Within PET-OMat-S (machine-learned potential), the (110) surface plane of orthorhombic Cu2InAl3 intermetallic (Fmm2, no. 42) (8.8-Å-thick slab) is found to have a surface energy per unit area of 0.83 J m⁻².
An O dopant on a N site (next to 2 In and 4 Sc) in orthorhombic Sc3InN4 (scandium indium nitride) (Cmmm, no. 65) (1 out of 16) was studied in DFT-r2SCAN, where its calculated widest band gap in the vicinity of the Fermi level equals 1.259 eV and its calculated energy gap between occupied and unoccupied states equals 0.000 eV.